Relaxed structures from a DFT study of H on P's site in Ga3AlP4 (P-43m)

They can include metastable forms and reference structures, such as a clean host or a free molecule. Learned potentials proposed many of the starting structures, and made any amorphous part.

A periodic cell (Al12Ga36HP47, charge +1, atomic moments summing to 0.4 μB), relaxed in r2SCAN:
96
Lattice="5.4595 10.9189 5.4595 5.4595 5.4595 -10.9189 -5.4595 10.9189 -5.4595" pbc="T T T"
P 1.353 15.023 -12.313
P 4.089 23.194 -12.283
Ga 2.753 13.644 -10.929
Al 0.004 16.376 -10.91
Ga 2.708 19.091 -10.931
Al 5.45 21.824 -10.926
Al 5.362 5.575 -10.801
P 4.054 9.561 -9.603
P 1.357 12.294 -9.572
P -1.359 14.997 -9.564
P 4.1 15.014 -9.56
P 1.364 17.733 -9.556
P 4.077 20.461 -9.575
H 5.766 6.84 -9.518
Ga 5.298 8.108 -8.27
Ga -2.739 10.926 -8.177
Ga 2.725 10.933 -8.193
Ga 5.467 13.64 -8.197
Ga 0.017 13.66 -8.191
Ga 2.738 16.376 -8.187
Ga 0.006 19.104 -8.189
Ga 5.441 19.098 -8.2
Ga 2.724 21.832 -8.201
Ga 8.183 21.833 -8.193
Ga 5.45 24.547 -8.202
P 6.804 9.438 -6.946
P 4.058 6.772 -6.817
P 1.377 9.539 -6.842
P -1.321 12.256 -6.837
P 4.106 12.275 -6.836
P 1.375 15.019 -6.819
P 6.822 15.013 -6.829
P 4.091 17.741 -6.819
P 9.54 17.774 -6.822
P 1.368 20.471 -6.827
P 6.784 20.49 -6.844
P 4.082 23.204 -6.828
Ga 2.73 8.184 -5.453
Al 0.046 10.914 -5.47
Al 5.466 10.854 -5.525
Ga -2.624 13.622 -5.46
Ga 2.742 13.64 -5.466
Ga 8.178 13.635 -5.474
Al 5.455 16.37 -5.463
Ga 2.727 19.107 -5.455
Ga 8.134 19.118 -5.489
Al 5.434 21.841 -5.458
Al 0.02 16.392 -5.444
P 1.385 6.785 -4.101
P -1.316 9.52 -4.123
P 4.105 9.541 -4.107
P 6.812 12.247 -4.136
P 1.384 12.277 -4.098
P -1.333 15.01 -4.078
P 4.09 15.011 -4.102
P 9.528 15.006 -4.073
P 6.808 17.746 -4.1
P 1.362 17.777 -4.056
P 4.078 20.477 -4.084
Ga 5.442 13.614 -2.757
Ga 0.01 2.732 -2.731
Ga 2.757 5.436 -2.715
Ga 0.042 8.148 -2.721
Ga 2.746 10.908 -2.736
Ga 0.05 13.654 -2.736
Ga 8.134 16.349 -2.723
Ga -2.732 16.364 -2.747
Ga 2.735 16.38 -2.729
Ga 5.444 19.103 -2.731
Ga 0 19.158 -2.669
Ga -2.508 10.771 -2.598
P -1.352 6.808 -1.372
P 4.11 6.818 -1.36
P 1.384 9.542 -1.371
P 4.099 12.267 -1.366
P 1.382 15.017 -1.355
P 6.788 14.983 -1.372
P 4.085 17.749 -1.355
P 1.393 4.047 -1.333
P -1.315 12.301 -1.349
P 1.344 20.586 -1.25
Al 0.022 5.445 -0.007
Ga 2.747 8.179 0.006
Al 0.041 10.898 0.017
Al 5.462 10.908 0
Ga 2.742 13.637 0
Ga 8.176 13.642 -0.003
Al 5.445 16.364 -0.001
Ga 2.708 19.108 0.003
P 1.369 6.819 1.355
P 4.101 9.556 1.376
P 1.375 12.286 1.372
P 6.819 12.277 1.365
P 4.091 15.01 1.372
P 1.355 17.735 1.356
Ga 2.734 10.909 2.735

A periodic cell (Al6Ga18HP23, charge +2), relaxed in r2SCAN:
48
Lattice="-5.4595 -5.4595 5.4595 -5.4595 5.4595 5.4595 -5.4595 0 -10.9189" pbc="T T T"
P -6.84 -1.35 -9.529
P -6.851 1.337 -6.827
Ga -7.893 -2.451 -5.764
Al -5.421 0.042 -5.464
Ga -8.212 2.743 -5.477
Al -11.001 -5.342 -5.354
H -10.413 -4.092 -4.094
P -6.777 -1.354 -4.09
P -9.533 1.355 -4.115
Ga -11.045 -2.777 -2.792
Ga -10.882 2.734 -2.792
Ga -8.19 -0.004 -2.746
Ga -2.716 -0.018 -2.714
Ga -5.424 2.692 -2.728
P -9.545 -1.463 -1.468
P -4.092 -1.366 -1.365
P -12.231 1.336 -1.41
P -6.819 1.348 -1.383
P -9.558 4.076 -1.36
P -15.036 -1.257 -1.263
Al -10.86 -0.033 -0.05
Ga -8.187 -2.736 -0.006
Al -5.459 0.003 0.006
Ga -8.137 2.708 0.018
P -12.231 -1.404 1.308
P -6.823 -1.373 1.349
P -9.519 1.33 1.332
P -9.514 -4.1 1.365
P -4.119 1.398 1.385
P -6.807 4.11 1.374
Ga -5.482 -2.763 2.699
Ga -8.168 -0.013 2.729
Ga -2.772 0.008 2.717
Ga -10.849 2.704 2.693
Ga -5.46 2.779 2.781
Ga -13.329 -0.29 2.992
P -6.845 -4.065 4.104
P -9.567 -1.355 4.077
P -4.155 -1.371 4.088
P -12.236 1.393 4.097
P -6.82 1.371 4.094
Ga -8.238 -2.719 5.442
Ga -8.177 2.736 5.445
Al -10.883 -0.002 5.481
Al -5.479 0.018 5.475
P -6.864 -1.362 6.796
P -9.532 1.377 6.825
Ga -8.214 -0.002 8.196

A periodic cell (Al6Ga18HP23, charge +2), relaxed in r2SCAN:
48
Lattice="-5.4595 -5.4595 5.4595 -5.4595 5.4595 5.4595 -5.4595 0 -10.9189" pbc="T T T"
P -6.831 1.316 -6.814
Ga -7.893 -2.48 -5.766
Ga -8.185 2.714 -5.455
Al -5.462 -0.012 -5.434
P -12.196 -1.485 -4.103
P -6.823 -1.39 -4.058
P -9.539 1.328 -4.124
P -4.129 1.388 -4.096
H -9.58 -4.121 -3.249
Ga -2.779 -0.023 -2.772
Ga -10.871 2.702 -2.779
Ga -8.209 -0.006 -2.722
Ga -5.508 2.754 -2.726
Ga -10.851 -2.829 -2.644
P -6.835 -4.089 -1.36
P -9.532 -1.398 -1.351
P -4.105 -1.388 -1.381
P -12.244 1.306 -1.425
P -6.837 1.351 -1.38
P -9.595 4.076 -1.356
Ga -8.174 -2.741 0.026
Al -10.918 -0.028 0.009
Al -5.474 -0.026 -0.023
Ga -8.185 2.706 -0.009
P -9.543 1.332 1.35
P -4.104 1.353 1.326
P -6.808 -1.388 1.366
P -12.372 -1.301 1.364
P -6.841 4.083 1.35
Ga -5.432 -2.783 2.67
Ga -8.18 -0.027 2.724
Ga -2.744 0.023 2.689
Ga -10.892 2.673 2.723
Ga -5.488 2.685 2.689
Ga -13.721 0.041 2.822
P -6.844 -4.088 4.04
P -4.055 4.046 4.045
P -9.553 -1.381 4.081
P -4.116 -1.381 4.051
P -6.817 1.332 4.093
Al -5.732 5.164 5.156
Ga -8.196 -2.749 5.443
Al -10.931 -0.04 5.437
Ga -8.21 2.686 5.422
Al -5.458 -0.032 5.46
P -9.535 1.307 6.794
P -6.846 4.053 6.836
Ga -8.154 -0.06 8.125

A periodic cell (Al6Ga18HP23), relaxed in r2SCAN:
48
Lattice="-5.4595 -5.4595 5.4595 -5.4595 5.4595 5.4595 -5.4595 0 -10.9189" pbc="T T T"
Ga -8.285 -0.089 -8.068
P -6.916 1.351 -6.824
P -9.597 -1.525 -6.658
Al -5.461 0.041 -5.522
Ga -8.248 2.75 -5.474
Ga -7.991 -2.838 -5.397
Al -11.064 -5.169 -5.13
H -8.338 -4.114 -4.17
P -6.75 -1.354 -4.103
P -9.567 1.346 -4.106
Ga -11.045 -3.153 -3.124
Ga -8.213 -0.057 -2.753
Ga -5.463 2.698 -2.75
Ga -10.9 2.753 -2.77
Ga -13.704 -0.017 -2.668
Ga -2.745 -0.004 -2.718
P -9.602 -1.582 -1.587
P -9.521 4.209 -1.496
P -12.205 1.323 -1.411
P -6.847 1.343 -1.389
P -4.099 -1.356 -1.343
P -15.12 -1.184 -1.156
Ga -8.209 -2.729 -0.055
Al -10.835 -0.119 -0.143
Ga -8.183 2.774 -0.06
Al -5.484 0.019 0.036
P -9.544 -4.102 1.341
P -12.222 -1.405 1.28
P -9.544 1.34 1.277
P -6.843 -1.384 1.364
P -1.443 -1.365 1.426
P -6.837 4.104 1.375
P -4.15 1.371 1.465
Ga -13.447 0.053 2.62
Ga -8.196 0.007 2.713
Ga -10.855 2.73 2.704
Ga -5.512 -2.768 2.772
Ga -5.485 2.811 2.84
P -6.906 -4.08 4.135
P -9.606 -1.355 4.075
P -12.23 1.398 4.081
P -6.84 1.353 4.125
Ga -8.284 -2.713 5.474
Al -10.926 0.001 5.473
Al -5.52 -0.05 5.521
Ga -8.21 2.722 5.483
P -6.925 -1.389 6.856
P -9.58 1.365 6.857

A periodic cell (Al6Ga18HP23), relaxed in r2SCAN with forces of up to 0.12 eV/Å left:
48
Lattice="-5.4595 -5.4595 5.4595 -5.4595 5.4595 5.4595 -5.4595 0 -10.9189" pbc="T T T"
P -6.693 -1.254 -9.57
Ga -8.168 -0.074 -8.142
P -9.519 -1.472 -6.766
P -6.899 1.334 -6.729
Al -10.877 -0.034 -5.467
Ga -8.324 -3.156 -5.373
Al -5.479 -0.049 -5.439
Ga -8.235 2.741 -5.438
Al -10.656 -5.128 -5.274
P -6.871 -1.505 -4.158
P -9.546 1.35 -4.084
P -4.05 1.31 -4.095
H -10.711 -3.975 -3.758
Ga -8.158 -0.068 -2.787
Ga -10.897 2.745 -2.758
Ga -11.134 -2.78 -2.709
Ga -13.627 0.015 -2.733
Ga -2.638 -0.005 -2.694
Ga -5.409 2.69 -2.742
P -9.547 -1.481 -1.467
P -4.045 -1.356 -1.371
P -12.21 1.35 -1.416
P -6.807 1.335 -1.402
P -9.525 4.143 -1.419
P -15.006 -1.261 -1.289
Al -10.849 -0.031 -0.096
Ga -8.187 -2.76 -0.019
Al -5.425 0.01 -0.002
Ga -8.134 2.744 -0.032
P -12.195 -1.405 1.299
P -6.817 -1.368 1.328
P -9.519 1.357 1.312
P -4.062 1.352 1.405
P -6.758 4.106 1.354
Ga -5.449 -2.704 2.716
Ga -8.149 0.017 2.704
Ga -10.864 2.749 2.691
Ga -13.418 -0.094 2.762
Ga -5.405 2.769 2.768
P -6.739 -4.064 4.14
P -9.523 -1.368 4.066
P -12.214 1.389 4.086
P -6.77 1.365 4.092
Ga -8.184 -2.743 5.452
Al -10.84 0.012 5.457
Ga -8.085 2.786 5.46
P -6.857 -1.347 6.802
P -9.497 1.42 6.815

A periodic cell (Al6Ga18HP23), relaxed in r2SCAN with forces of up to 0.16 eV/Å left:
48
Lattice="-5.4595 -5.4595 5.4595 -5.4595 5.4595 5.4595 -5.4595 0 -10.9189" pbc="T T T"
P -6.806 -1.282 -9.547
P -6.902 1.351 -6.783
Ga -8.119 -2.805 -5.606
Ga -8.248 2.745 -5.474
Al -5.511 0.012 -5.44
Al -10.838 -5.059 -5.101
H -9.008 -3.993 -4.994
P -6.856 -1.434 -4.127
P -9.55 1.346 -4.111
P -4.084 1.339 -4.081
Ga -11.008 -3.153 -3.032
Ga -10.904 2.743 -2.816
Ga -8.228 -0.072 -2.745
Ga -13.656 -0.03 -2.696
Ga -2.704 -0.001 -2.67
Ga -5.454 2.699 -2.728
P -9.628 -1.555 -1.533
P -12.185 1.349 -1.467
P -6.85 1.335 -1.382
P -9.587 4.089 -1.354
P -6.788 -4.064 -1.337
P -4.109 -1.362 -1.347
P -15.075 -1.191 -1.185
Al -10.872 -0.068 -0.12
Ga -8.245 -2.721 -0.023
Al -5.474 0.022 0.035
Ga -8.172 2.708 0.021
P -12.256 -1.385 1.311
P -9.561 1.317 1.329
P -6.855 -1.376 1.354
P -4.124 1.401 1.427
P -6.821 4.106 1.389
Ga -5.495 -2.74 2.735
Ga -8.187 0.002 2.736
Ga -10.894 2.725 2.693
Ga -2.776 -0.028 2.776
Ga -5.455 2.812 2.837
Ga -13.378 -0.248 2.979
P -9.584 -1.356 4.091
P -4.135 -1.402 4.116
P -6.832 1.372 4.121
P -6.816 -4.063 4.162
Ga -8.234 -2.707 5.467
Al -10.888 0.007 5.503
Al -5.496 -0.03 5.492
Ga -8.167 2.767 5.486
P -6.863 -1.4 6.843
P -9.533 1.384 6.853

A periodic cell (Al6Ga18HP23, charge -2), relaxed in r2SCAN with forces of up to 0.24 eV/Å left:
48
Lattice="-5.4595 -5.4595 5.4595 -5.4595 5.4595 5.4595 -5.4595 0 -10.9189" pbc="T T T"
P -6.799 -1.351 -9.529
Ga -8.19 -0.073 -8.074
P -6.856 1.352 -6.753
P -9.465 -1.54 -6.671
Al -5.475 -0.04 -5.461
Al -10.857 -0.098 -5.404
Ga -8.163 2.77 -5.408
Ga -8.136 -3.155 -5.164
H -10.425 -4.207 -4.706
P -6.781 -1.409 -4.068
P -9.521 1.358 -4.082
P -12.128 -1.536 -4.018
Ga -2.782 0.006 -2.787
Ga -10.592 -3.177 -2.69
Ga -13.52 -0.072 -2.734
Ga -8.157 -0.034 -2.719
Ga -10.852 2.753 -2.711
P -9.497 4.235 -1.466
P -12.185 1.345 -1.394
P -6.803 1.379 -1.365
P -6.784 -4.056 -1.337
P -9.506 -1.396 -1.338
P -4.052 -1.35 -1.33
P -15.001 -1.324 -1.333
Ga -8.204 2.788 -0.065
Ga -8.127 -2.703 0.037
Al -10.88 -0.038 -0.003
Al -5.434 0.031 0.02
P -9.593 -4.06 1.344
P -6.759 -1.35 1.41
P -12.368 -1.218 1.414
P -4.061 1.345 1.42
P -9.518 1.383 1.36
P -6.814 4.09 1.364
Ga -13.892 0.672 2.498
Ga -10.966 -2.653 2.705
Ga -8.15 0.026 2.749
Ga -5.391 -2.746 2.773
Ga -10.87 2.746 2.775
Ga -5.435 2.735 2.763
P -6.903 -4.088 3.996
P -9.528 -1.361 4.113
P -6.761 1.335 4.152
Al -5.569 -5.408 5.374
Ga -8.139 -2.735 5.492
Al -10.906 0.008 5.459
Ga -8.142 2.724 5.494
P -9.492 1.326 6.841

A periodic cell (Al6Ga18HP23, charge +2), relaxed in HSE06:
48
Lattice="-5.4595 -5.4595 5.4595 -5.4595 5.4595 5.4595 -5.4595 0 -10.9189" pbc="T T T"
P -6.84 1.302 -6.812
P -9.564 4.106 -6.811
Ga -7.942 -2.507 -5.742
Al -10.909 0.012 -5.468
Ga -8.222 2.721 -5.476
Al -10.841 -5.397 -5.406
Al -5.419 0.006 -5.438
H -9.87 -4.431 -4.45
P -6.807 -1.381 -4.077
P -9.544 1.348 -4.109
P -4.065 1.335 -4.079
P -12.249 4.106 -4.125
Ga -10.914 2.718 -2.788
Ga -8.18 0.018 -2.747
Ga -2.693 -0.036 -2.719
Ga -5.42 2.693 -2.72
Ga -11.184 -2.502 -2.5
P -6.8 -4.077 -1.369
P -9.505 -1.384 -1.37
P -4.076 -1.382 -1.369
P -12.251 1.305 -1.403
P -6.806 1.343 -1.374
P -9.583 4.053 -1.359
Ga -8.181 -2.762 0.033
Al -10.87 0.01 0.011
Al -5.444 -0.025 -0.01
Ga -8.147 2.701 0.009
P -12.24 -1.411 1.31
P -6.807 -1.382 1.351
P -9.508 1.342 1.366
P -4.101 1.354 1.355
P -6.799 4.083 1.357
Ga -5.478 -2.782 2.701
Ga -8.163 -0.037 2.735
Ga -2.731 -0.019 2.668
Ga -10.856 2.703 2.713
Ga -5.45 2.722 2.732
Ga -13.385 -0.283 2.961
P -6.792 -4.13 4.106
P -9.543 -1.381 4.096
P -4.135 -1.369 4.057
P -6.809 1.349 4.082
Ga -8.198 -2.784 5.427
Ga -8.159 2.722 5.44
Al -10.889 -0.02 5.465
P -6.845 -1.364 6.769
P -9.54 1.367 6.801
Ga -8.233 -0.015 8.168

A periodic cell (Al6Ga18HP23, charge +1, net moment 1 μB), relaxed in HSE06:
48
Lattice="-5.4595 -5.4595 5.4595 -5.4595 5.4595 5.4595 -5.4595 0 -10.9189" pbc="T T T"
P -6.807 -1.332 -9.509
Ga -8.219 -0.02 -8.146
P -9.543 -1.412 -6.759
P -6.863 1.348 -6.786
Ga -8.088 -2.777 -5.467
Ga -8.208 2.758 -5.451
Al -10.903 0.006 -5.448
Al -5.43 0.029 -5.449
Al -10.961 -5.301 -5.316
P -6.778 -1.374 -4.109
P -9.522 1.36 -4.102
H -10.537 -4.049 -3.988
Ga -11.077 -2.794 -2.792
Ga -8.155 -0.014 -2.756
Ga -10.868 2.74 -2.757
Ga -13.641 0.035 -2.691
Ga -2.688 0.002 -2.706
P -9.533 -1.478 -1.495
P -6.75 -4.041 -1.358
P -4.065 -1.347 -1.351
P -12.198 1.365 -1.385
P -6.799 1.362 -1.376
P -9.532 4.14 -1.39
P -15.024 -1.228 -1.241
Al -10.827 -0.032 -0.082
Ga -8.17 -2.717 -0.006
Al -5.428 0.032 0.02
Ga -8.136 2.747 -0.005
P -12.192 -1.385 1.301
P -9.511 1.353 1.324
P -9.497 -4.096 1.363
P -6.795 -1.352 1.355
P -4.087 1.407 1.416
P -6.785 4.12 1.374
Ga -10.867 -2.75 2.73
Ga -5.443 -2.716 2.737
Ga -8.153 0.014 2.724
Ga -10.842 2.748 2.697
Ga -5.437 2.797 2.799
Ga -13.355 -0.163 2.876
P -6.811 -4.05 4.119
P -9.55 -1.338 4.086
P -6.798 1.38 4.11
Ga -8.214 -2.707 5.457
Al -10.87 0.021 5.482
Ga -8.151 2.755 5.469
P -6.863 -1.329 6.811
P -9.52 1.396 6.843

A periodic cell (Al6Ga18HP23), relaxed in HSE06:
48
Lattice="-5.4595 -5.4595 5.4595 -5.4595 5.4595 5.4595 -5.4595 0 -10.9189" pbc="T T T"
Al -5.586 0.126 -10.765
P -6.842 -1.379 -9.482
Ga -8.249 -0.115 -8.059
P -6.897 1.331 -6.773
P -9.5 -1.568 -6.611
Al -5.39 -0.013 -5.533
Al -10.884 -0.047 -5.436
Ga -8.2 2.774 -5.423
Ga -8.075 -3.115 -5.123
P -6.729 -1.4 -4.154
P -9.532 1.356 -4.091
H -10.749 -4.057 -4.031
Ga -11.123 -2.808 -2.785
Ga -8.121 -0.047 -2.804
Ga -2.7 0.003 -2.744
Ga -13.646 0.054 -2.659
Ga -10.839 2.77 -2.708
P -9.427 4.287 -1.57
P -9.499 -1.517 -1.534
P -12.179 1.365 -1.354
P -6.798 1.352 -1.401
P -4.035 -1.347 -1.347
P -15.05 -1.229 -1.226
Ga -8.122 -2.77 -0.057
Al -10.802 -0.088 -0.121
Ga -8.156 2.815 -0.115
Al -5.437 0.018 0.015
P -9.51 -4.101 1.325
P -12.192 -1.353 1.303
P -9.507 1.384 1.263
P -6.79 4.107 1.349
P -6.798 -1.374 1.355
P -4.092 1.351 1.454
Ga -13.525 0.331 2.335
Ga -10.887 -2.738 2.692
Ga -8.159 0.03 2.684
Ga -10.824 2.757 2.714
Ga -5.431 -2.715 2.774
Ga -5.449 2.786 2.795
P -12.199 1.366 4.031
P -6.845 -4.062 4.105
P -9.541 -1.353 4.062
P -6.788 1.347 4.117
Al -10.888 0.008 5.439
Ga -8.236 -2.729 5.473
Ga -8.161 2.718 5.48
P -6.9 -1.331 6.829
P -9.548 1.372 6.846

A periodic cell (Al6Ga18HP23, charge -1, net moment 1 μB), relaxed in HSE06 with forces of up to 0.16 eV/Å left:
48
Lattice="-5.4595 -5.4595 5.4595 -5.4595 5.4595 5.4595 -5.4595 0 -10.9189" pbc="T T T"
P -6.724 -1.223 -9.57
Ga -8.179 0.019 -8.19
P -6.824 1.401 -6.863
Ga -8.453 -2.848 -5.474
Al -5.527 -0.016 -5.477
Ga -8.198 2.756 -5.5
Al -10.655 -4.977 -5.098
P -6.94 -1.424 -4.166
P -4.081 1.324 -4.13
P -9.572 1.391 -4.119
Ga -10.943 -2.948 -3.12
Ga -5.511 -2.718 -2.785
Ga -8.231 -0.026 -2.763
Ga -2.694 0.019 -2.699
Ga -10.947 2.75 -2.736
Ga -5.417 2.677 -2.749
P -9.646 -1.483 -1.547
P -4.122 -1.348 -1.38
P -12.317 1.395 -1.364
P -6.84 1.35 -1.386
P -9.571 4.035 -1.297
P -15.049 -1.179 -1.219
Ga -8.255 -2.725 -0.089
Al -10.923 -0.05 -0.109
Al -5.462 0.039 0.011
Ga -8.178 2.701 0.036
P -12.193 -1.446 1.323
P -6.871 -1.357 1.305
P -9.596 1.333 1.331
P -4.101 1.432 1.39
P -6.803 4.124 1.367
H -14.662 0.289 1.604
Ga -5.519 -2.698 2.713
Ga -13.606 -0.234 2.732
Ga -8.207 0.016 2.708
Ga -5.43 2.841 2.807
P -4.151 -1.309 4.047
P -12.348 1.341 4.013
P -9.584 -1.342 4.073
P -6.846 1.423 4.075
P -6.777 -4.081 4.153
Ga -8.202 -2.691 5.424
Al -5.501 0.042 5.438
Al -10.932 0.053 5.432
Ga -8.147 2.826 5.473
P -6.889 -1.303 6.79
P -9.561 1.427 6.81
Ga -8.215 0.028 8.204

A periodic cell (Al6Ga18HP23, charge -2), relaxed in HSE06:
48
Lattice="-5.4595 -5.4595 5.4595 -5.4595 5.4595 5.4595 -5.4595 0 -10.9189" pbc="T T T"
P -6.684 -1.179 -9.602
P -6.871 1.38 -6.806
Ga -8.553 -3.047 -5.558
Al -5.561 -0.056 -5.454
Ga -8.227 2.757 -5.488
Al -10.554 -4.79 -5.088
P -6.985 -1.509 -4.202
P -4.102 1.308 -4.116
P -9.574 1.38 -4.117
Ga -11.021 -3.06 -3.097
Ga -5.517 -2.719 -2.793
Ga -8.24 -0.079 -2.789
Ga -5.446 2.687 -2.762
Ga -10.94 2.762 -2.77
Ga -2.681 0.027 -2.691
P -9.666 -1.517 -1.55
P -4.113 -1.351 -1.385
P -6.855 1.331 -1.405
P -12.267 1.39 -1.418
P -9.569 4.048 -1.31
P -15.051 -1.17 -1.215
Ga -8.274 -2.734 -0.083
Al -10.921 -0.057 -0.128
Al -5.465 0.037 -0.002
Ga -8.184 2.701 0.019
P -12.226 -1.417 1.327
P -6.889 -1.348 1.296
P -9.592 1.329 1.323
P -4.098 1.426 1.372
P -6.801 4.11 1.37
H -14.592 0.519 1.754
Ga -5.52 -2.675 2.702
Ga -8.209 0.026 2.713
Ga -2.718 0.008 2.716
Ga -13.586 -0.17 2.776
Ga -5.407 2.837 2.812
P -4.136 -1.311 4.026
P -6.77 -4.058 4.148
P -9.591 -1.345 4.066
P -12.304 1.351 4.068
P -6.838 1.422 4.077
Ga -8.2 -2.683 5.418
Al -5.488 0.02 5.431
Al -10.907 0.048 5.46
Ga -8.121 2.842 5.49
P -6.882 -1.315 6.792
P -9.544 1.435 6.821
Ga -8.198 0.014 8.198

A periodic cell (Al6Ga18HP23, charge +2), relaxed in DD-RSH-CAM with forces of up to 0.12 eV/Å left:
48
Lattice="-5.4595 -5.4595 5.4595 -5.4595 5.4595 5.4595 -5.4595 0 -10.9189" pbc="T T T"
P -6.832 1.294 -6.816
Ga -7.955 -2.521 -5.726
Al -10.907 0.014 -5.466
Ga -8.218 2.716 -5.483
Al -10.833 -5.39 -5.398
Al -5.42 0.005 -5.435
H -9.858 -4.417 -4.438
P -6.805 -1.38 -4.076
P -9.546 1.349 -4.111
P -4.068 1.332 -4.078
P -12.243 4.112 -4.126
Ga -10.92 2.714 -2.785
Ga -8.18 0.019 -2.747
Ga -2.691 -0.035 -2.717
Ga -5.425 2.698 -2.724
Ga -11.168 -2.516 -2.513
P -6.8 -4.076 -1.368
P -9.504 -1.382 -1.369
P -4.079 -1.378 -1.366
P -12.256 1.297 -1.395
P -6.803 1.343 -1.372
P -9.591 4.061 -1.363
P -15.025 -1.347 -1.346
Ga -8.182 -2.763 0.035
Al -10.867 0.008 0.009
Al -5.445 -0.023 -0.011
Ga -8.15 2.706 0.004
P -12.244 -1.404 1.302
P -6.804 -1.378 1.348
P -9.509 1.34 1.361
P -4.105 1.351 1.355
P -6.796 4.086 1.352
Ga -5.479 -2.785 2.7
Ga -8.163 -0.037 2.736
Ga -2.737 -0.026 2.671
Ga -10.854 2.703 2.713
Ga -5.45 2.724 2.734
Ga -13.398 -0.267 2.948
P -6.785 -4.134 4.113
P -9.549 -1.378 4.098
P -4.142 -1.375 4.066
P -6.806 1.347 4.086
Ga -8.201 -2.786 5.426
Ga -8.156 2.725 5.441
Al -10.892 -0.017 5.463
P -6.837 -1.369 6.763
P -9.54 1.363 6.797
Ga -8.23 -0.022 8.163

A periodic cell (Al6Ga18HP23, charge +1, net moment 1 μB), relaxed in DD-RSH-CAM:
48
Lattice="-5.4595 -5.4595 5.4595 -5.4595 5.4595 5.4595 -5.4595 0 -10.9189" pbc="T T T"
P -6.805 -1.328 -9.508
Ga -8.221 -0.025 -8.139
P -6.855 1.346 -6.786
P -9.546 -1.42 -6.745
Ga -8.207 2.757 -5.452
Ga -8.098 -2.793 -5.445
Al -10.901 0.005 -5.447
Al -5.427 0.029 -5.45
Al -10.96 -5.298 -5.309
P -6.775 -1.372 -4.113
P -9.526 1.358 -4.102
H -10.529 -4.062 -4.004
Ga -11.064 -2.804 -2.802
Ga -8.155 -0.014 -2.756
Ga -10.869 2.74 -2.752
Ga -13.64 0.033 -2.689
Ga -2.685 0.001 -2.705
P -9.536 -1.479 -1.495
P -6.75 -4.043 -1.357
P -12.2 1.362 -1.374
P -6.799 1.361 -1.373
P -9.532 4.154 -1.398
P -4.068 -1.344 -1.347
P -15.027 -1.22 -1.232
Al -10.825 -0.034 -0.083
Ga -8.171 -2.718 -0.006
Al -5.428 0.034 0.02
Ga -8.141 2.752 -0.01
P -12.195 -1.377 1.295
P -9.512 1.35 1.319
P -9.5 -4.099 1.363
P -6.793 -1.349 1.352
P -4.088 1.402 1.418
P -6.781 4.121 1.37
Ga -10.872 -2.746 2.727
Ga -5.442 -2.717 2.736
Ga -8.153 0.013 2.725
Ga -10.841 2.746 2.697
Ga -13.376 -0.133 2.845
Ga -5.434 2.801 2.802
P -6.806 -4.052 4.125
P -9.555 -1.335 4.088
P -6.793 1.377 4.112
Ga -8.215 -2.707 5.459
Al -10.871 0.024 5.482
Ga -8.149 2.756 5.469
P -6.856 -1.329 6.809
P -9.519 1.392 6.84

A periodic cell (Al6Ga18HP23), relaxed in DD-RSH-CAM with forces of up to 0.11 eV/Å left:
48
Lattice="-5.4595 -5.4595 5.4595 -5.4595 5.4595 5.4595 -5.4595 0 -10.9189" pbc="T T T"
Al -5.589 0.129 -10.762
P -6.841 -1.377 -9.482
Ga -8.25 -0.118 -8.054
P -6.891 1.331 -6.773
P -9.499 -1.57 -6.603
Al -5.387 -0.013 -5.536
Al -10.881 -0.048 -5.435
Ga -8.199 2.775 -5.423
Ga -8.09 -3.116 -5.117
P -6.727 -1.398 -4.166
P -9.534 1.354 -4.093
H -10.744 -4.071 -4.044
Ga -11.109 -2.818 -2.794
Ga -8.118 -0.05 -2.807
Ga -2.701 0.003 -2.745
Ga -13.644 0.055 -2.656
Ga -10.838 2.771 -2.704
P -9.425 4.294 -1.572
P -9.5 -1.515 -1.534
P -6.797 1.348 -1.397
P -4.038 -1.345 -1.344
P -12.18 1.368 -1.346
P -15.053 -1.22 -1.217
Ga -8.121 -2.772 -0.058
Al -10.804 -0.089 -0.123
Ga -8.158 2.818 -0.118
Al -5.436 0.02 0.017
P -9.514 -4.102 1.322
P -12.194 -1.344 1.305
P -9.511 1.382 1.255
P -6.787 4.108 1.347
P -6.795 -1.372 1.351
P -4.092 1.347 1.456
Ga -13.539 0.338 2.334
Ga -10.89 -2.737 2.693
Ga -8.16 0.032 2.682
Ga -10.826 2.756 2.712
Ga -5.429 -2.713 2.774
Ga -5.446 2.789 2.799
P -12.198 1.358 4.032
P -6.842 -4.063 4.107
P -9.543 -1.35 4.064
P -6.783 1.343 4.12
Al -10.888 0.007 5.439
Ga -8.236 -2.729 5.474
Ga -8.159 2.717 5.479
P -6.893 -1.331 6.829
P -9.55 1.368 6.843

A periodic cell (Al6Ga18HP23, charge -1, net moment 1 μB), relaxed in DD-RSH-CAM with forces of up to 0.17 eV/Å left:
48
Lattice="-5.4595 -5.4595 5.4595 -5.4595 5.4595 5.4595 -5.4595 0 -10.9189" pbc="T T T"
P -6.719 -1.219 -9.575
Ga -8.176 0.018 -8.187
P -6.812 1.403 -6.863
Ga -8.466 -2.859 -5.458
Al -5.527 -0.015 -5.476
Ga -8.197 2.756 -5.503
Al -10.652 -4.983 -5.099
P -6.942 -1.425 -4.174
P -4.081 1.319 -4.132
P -9.574 1.391 -4.122
Ga -10.933 -2.953 -3.126
Ga -5.512 -2.716 -2.788
Ga -8.231 -0.027 -2.764
Ga -2.691 0.018 -2.696
Ga -10.951 2.749 -2.735
Ga -5.417 2.677 -2.749
P -9.653 -1.482 -1.548
P -4.126 -1.346 -1.377
P -6.839 1.348 -1.384
P -12.32 1.398 -1.352
P -9.576 4.04 -1.295
P -15.053 -1.175 -1.214
Ga -8.258 -2.723 -0.09
Al -10.923 -0.049 -0.112
Al -5.462 0.04 0.011
Ga -8.178 2.702 0.036
P -12.19 -1.441 1.318
P -6.868 -1.356 1.302
P -9.6 1.33 1.328
P -4.101 1.428 1.389
P -6.799 4.127 1.364
H -14.678 0.287 1.589
Ga -5.518 -2.699 2.716
Ga -13.612 -0.227 2.725
Ga -8.207 0.015 2.707
Ga -5.428 2.841 2.807
P -12.348 1.341 4.013
P -9.587 -1.339 4.077
P -4.149 -1.309 4.055
P -6.844 1.42 4.077
P -6.77 -4.088 4.16
Ga -8.199 -2.692 5.425
Al -5.499 0.043 5.439
Al -10.933 0.056 5.431
Ga -8.146 2.828 5.473
P -6.88 -1.301 6.791
P -9.562 1.424 6.808
Ga -8.213 0.029 8.207
